First-principles data

compound & space group & system & functional & remark & result \\
\hline
BiMg4Li2SbTe2 & Cm & light: sun, lifetime: 1, gap: HSE06, bands: semilocal & a photovoltaic cell's simulation (drift-diffusion, with HSE06's gap and AMSET on r²SCAN's bands) & - & power conversion efficiency (PCE) under sunlight 13.4 %; open-circuit voltage (VOC) in sunlight 0.80 V; short-circuit current per unit incident power under solar illumination 217 mA/W; fill factor (FF) under sunlight 77 % \\
wurtzite beryllium telluride & P63mc & - & r2SCAN & - & magnetic moment 0.00 Bohr magnetons per atom \\
Y2TaS5 & Pnnm & - & r²SCAN+rVV10 & - & magnetic moment 0.00 Bohr magnetons per atom \\
MoNa4O4 & Cmcm & - & r2SCAN & - & magnetic moment 0.00 Bohr magnetons per atom \\
CaSiAs2S6 & P1 & - & r2SCAN & - & calculated min. direct gap 2.23 eV \\
AlInAg2O4 & Pnnm & - & r2SCAN & - & density 6.87 g/cm³; decomposition energy ΔEd (compound minus competing phases) 40 meV atom⁻¹; cohesive energy 4.56 eV per atom \\
Cs2KOsO6 & Fmm2 & - & r2SCAN & the magnetic order is undecided & magnetic moment 0.10 Bohr magnetons per atom \\
Ga2ZnSrS5 & P1 & - & r2SCAN & - & volume 23.2 A^3/atom \\